In4Al2P3SbAs2 in R3 was studied in MS0, where its harmonic average of the effective mass of holes over crystal directions equals 0.172 m_e.
When undoped SiO2 (phase not stated) is measured, the band gap is 9.0 eV (indirect). C$_\text{Si}$ (site 1 of 4) in SiO$_{2}$ (silica) in C2 (25% C) was studied in PBEsol, where its calculated width of the largest electronic gap close to E$_{F}$ equals 6.048 eV and its calculated E$_{gap}$ (HOMO-LUMO) equals 6.048 eV.
When undoped YVO4 (I41/amd) is measured, the band gap is 3.8 eV. Ba$_\text{Y}$ in wakefieldite (yttrium orthovanadate) (1 in 6) was studied in HSE06, where its calculated width of the largest electronic gap close to E$_{F}$ equals 3.759 eV, its calculated E$_{gap}$ (HOMO-LUMO) equals 0.000 eV, its total magnetic moment per cell equals 1 Bohr magnetons and its highest spin magnetic moment among all atomic sites equals 0.130 Bohr magnetons.
Within PBEsol, the (100) surface of CoI2O6 in P21 (10.8 Å film) is found to have an E$_{vac}$ − E$_{VBM}$ of 5.0 eV.
Within r2SCAN, Sb$_\text{As}$ in chalcopyrite cadmium germanium arsenide (1 in 16) is found to have a substitution energy E$_{sub}$ of 0.4 eV.
A 2D sheet of Hf$_{2}$Zr$_{2}$SnS$_{10}$ in C2/m (2 layers) was studied in r2SCAN+D3(BJ), where its E$_{vac}$ − E$_{VBM}$ equals 6.8 eV.
SrPdMnGe$_{2}$ in I-4m2 was studied in PET-OMat-S (machine-learned potential), where its atomic volume equals 19 Å^3/atom.
Fe$_{4}$MnSi$_{7}$ in C2/m (far pair) was studied in r2SCAN, where its minimum Mn–Mn separation equals 3.152 Å.
the (100) NaMn$_{3}$O$_{6}$ surface in C2/m (9.4 Å film) was studied in PBEsol, where its highest spin magnetic moment among all atomic sites equals 3.119 Bohr magnetons.
A neutral Tl-on-Ag antisite in PdAgTl2Cl6 in Fm-3m (40-atom cell, from the pure elements) was studied in r2SCAN+SOC (remark: doubtful: it includes the strain energy of another functional's geometry), where its E$_{form}$ equals -0.3 eV.
In experiments on Ta2O5 (phase not stated), the band gap is 4.0 eV (n-type). Within DD-r2SCANH, Ta$_{2}$O$_{5}$ (tantalum pentoxide) in C2/m is found to have a calculated VBM–CBM gap of 6.0 eV.
Within r2SCAN+SOC, a neutral Sc-on-Sb antisite in Sc6Sb2As3Te in C2/m (36-atom cell) is found to have a density of states N(E) averaged over approximately E$_{F}$ ± 0.4 eV of 0.450 states/eV per atom.
Within HSE06, the (100) CaNiSb$_{2}$ surface in P4/nmm (10.8 Å film) is found to have a work function of 4.2 eV.
Within r2SCAN, the (0001) surface of Ta4Nb3 in R-3m (19.8 Å film) is found to have a surface energy σ of 2.9 J/m².
the (101) Ruddlesden-Popper Sr$_{3}$Fe$_{2}$O$_{6}$ surface in I4/mmm (3.7 Å film) was studied in AM05 (remark: not the ground state), where its highest spin magnetic moment among all atomic sites equals 3.846 Bohr magnetons.
H$_{8}$Mn$_{4}$P$_{4}$SO$_{19}$ in P1 was studied in vdW-DF-cx (remark: not the ground state), where its highest spin magnetic moment among all atomic sites equals 3.602 Bohr magnetons.
Within WC, the (100) CaLaZn surface in I4mm (5.4 Å film) (remark: doubtful: it includes the strain energy of another functional's geometry) is found to have a surface energy σ of 1.1 J/m².
the (11-20) ScMoC$_{2}$ surface in P6$_{3}$/mmc (4.7 Å film) was studied in r2SCAN+rVV10, where its density of states N(E) averaged over approximately E$_{F}$ ± 0.2 eV equals 0.498 states/eV per atom.
the (100) CsMgBi surface in P4/nmm (12.5 Å film) was studied in TM, where its CBM depth below vacuum equals 2.6 eV.
Within r2SCAN+SOC, V$_\text{Ti}^{0}$ in Ti$_{2}$TaZn$_{6}$ in P6/mmm (27-atom cell) is found to have a density of states N(E) averaged over approximately E$_{F}$ ± 0.4 eV of 0.602 states/eV per atom.
Within HISS, the (10-10) surface of Mg5Zn in R32 (4.6 Å film) is found to have a calculated VBM–CBM gap of 0.0 eV.
Within LDA, the (11-20) BaRhBiO$_{6}$ surface in P312 (10.8 Å film) is found to have a magnetic moment of 0.1 μB/atom.
Within SCAN, As$_\text{Se}$ in CsNa$_{2}$SbSe$_{4}$ in I-42m (1 in 16) is found to have a calculated width of the largest electronic gap close to E$_{F}$ of 0.694 eV and a calculated E$_{gap}$ (HOMO-LUMO) of 0.694 eV.
As$_\text{i}^{0}$ in In$_{2}$AlPAs$_{2}$ in P1 (24-atom cell, from the pure elements) was studied in HSE06 (remark: doubtful: it includes the strain energy of another functional's geometry), where its E$_{form}$ equals 3.5 eV.
Sr$_\text{Ca}$ in CaPdF$_{4}$ in I4/mcm (1 in 4) was studied in mBEEF (remark: doubtful: it includes the strain energy of another functional's geometry), where its substitution energy E$_{sub}$ equals -0.1 eV.
Au$_\text{Hg}$ (site 2 of 2) in BeHg$_{3}$Te$_{4}$ in Amm2 (1 in 12) was studied in LDA (remark: doubtful: the k-points may have missed a band edge, or a crossing of bands), where its calculated width of the largest electronic gap close to E$_{F}$ equals 0.210 eV.
Within MACE-MPA-0 (machine-learned potential), P$_\text{Ge}$ (site 4 of 4) in Sn$_{5}$Ge$_{7}$ in P2 (1 in 14) is found to have a substitution energy E$_{sub}$ of 0.0 eV.
Nb$_\text{W}$ in WTi$_{2}$O$_{6}$ in C222 (1 in 4) was studied in r2SCAN (remark: doubtful), where its substitution energy E$_{sub}$ equals -2.9 eV.
the (110) PtPdTe$_{4}$ surface in C2/m (4.0 Å film) was studied in r2SCAN, where its density of states N(E) averaged over approximately E$_{F}$ ± 0.2 eV equals 0.654 states/eV per atom.
Within HSE06, Rh$_{3}$CoAl$_{4}$ in P4/mmm is found to have a density of states N(E) averaged over approximately E$_{F}$ ± 0.4 eV of 0.165 states/eV per atom, a near-E$_{F}$ spin polarization of 30.66 % and a highest spin magnetic moment among all atomic sites of 1.368 Bohr magnetons.
Ru$_{4}$Co$_{4}$Au in I4/mmm was studied in r2SCAN, where its calculated VBM–CBM gap equals 0.0 eV.
Within PBEsol+SOC, V substituting for La in fergusonite LaNbO4 in C2/c (1 in 4) is found to have a total magnetic moment per cell of 1.998 Bohr magnetons, a highest spin magnetic moment among all atomic sites of 1.804 Bohr magnetons and a maximum magnitude of the site-projected orbital moment of 0.040 Bohr magnetons.